Calculated properties

formula  symmetry  system  theory  remark  result
tetragonal tin monoxide  -  substitutional barium impurity at the tin site  HSE06 hybrid DFT  -  Ba–O nearest-neighbour bond length for charge 0 2.56 Å; off-center distance of the Ba dopant, charge state 0 0.29 Å
monoclinic hafnium oxide  P2_1/c  substitutional barium impurity at the hafnium site  r2SCAN meta-GGA  this charge state isn't settled  Ba–O nearest-neighbour bond length for charge -1 2.36 Å; off-center distance of the Ba dopant, charge state -1 0.41 Å
MgO  Fm-3m  Ba on Mg's site  r2SCAN meta-GGA  -  Ba–O nearest-neighbour bond length for charge +1 2.27 Å; off-center distance of the Ba dopant, charge state +1 0.00 Å; Ba–O nearest-neighbour bond length for charge 0 2.37 Å; off-center distance of the Ba dopant, charge state 0 0.00 Å
lead zirconate (PbZrO3)  Pbam  substitutional barium impurity at the lead site, Wyckoff position 4h, coordinated by 8 O at 2.73 Å on average  DD-RSH-CAM  this charge state isn't settled  Ba–O nearest-neighbour bond length for charge +2 2.53 Å; off-center distance of the Ba dopant, charge state +2 0.45 Å; Ba–O nearest-neighbour bond length for charge 0 2.66 Å; off-center distance of the Ba dopant, charge state 0 0.35 Å
disilicon dinitride oxide (Si2ON2)  Cmc2_1  substitutional barium impurity at the silicon site  HSE06 hybrid DFT  this charge state isn't settled  Ba–O nearest-neighbour bond length for charge +3 2.32 Å; off-center distance of the Ba dopant, charge state +3 2.36 Å; Ba–O nearest-neighbour bond length for charge +2 2.33 Å; off-center distance of the Ba dopant, charge state +2 2.21 Å; Ba–O nearest-neighbour bond length for charge +1 2.28 Å; off-center distance of the Ba dopant, charge state +1 2.09 Å
ceria (CeO2)  Fm-3m  Ba on Ce's site  r2SCAN meta-GGA  -  Ba–O nearest-neighbour bond length for charge +2 2.56 Å; off-center distance of the Ba dopant, charge state +2 0.09 Å; Ba–O nearest-neighbour bond length for charge 0 2.54 Å; off-center distance of the Ba dopant, charge state 0 0.14 Å
ZrO2  Pca21  Ba on Zr's site  DD-RSH-CAM  this charge state isn't settled  Ba–O nearest-neighbour bond length for charge -2 2.33 Å; off-center distance of the Ba dopant, charge state -2 0.16 Å
magnesium aluminate spinel  Fd-3m  substitutional barium impurity at the magnesium site  DD-RSH-CAM  -  Ba–O nearest-neighbour bond length for charge +4 2.29 Å; off-center distance of the Ba dopant, charge state +4 0.91 Å; Ba–O nearest-neighbour bond length for charge +3 2.31 Å; off-center distance of the Ba dopant, charge state +3 0.88 Å; Ba–O nearest-neighbour bond length for charge +2 2.33 Å; off-center distance of the Ba dopant, charge state +2 0.55 Å
alpha-quartz silica  -  substitutional barium impurity at the silicon site  HSE06 hybrid DFT  this charge state isn't settled  Ba–O nearest-neighbour bond length for charge +2 2.56 Å; off-center distance of the Ba dopant, charge state +2 1.61 Å; Ba–O nearest-neighbour bond length for charge +1 2.32 Å; off-center distance of the Ba dopant, charge state +1 1.50 Å; Ba–O nearest-neighbour bond length for charge -1 2.37 Å; off-center distance of the Ba dopant, charge state -1 1.22 Å